First-principles data

DFT-r2SCAN gives the (100) facet of Rb<sub>2</sub>ZnH<sub>4</sub> [#62] (Rb termination above H, from the bulk band edges) a CBM depth below vacuum of -0.7 eV.
DFT-r2SCAN gives the As–In antisite pair in In<sub>2</sub>AsSe [#166] (charge: 0) an antisite pair formation energy (nearby sites) of 1.84 eV.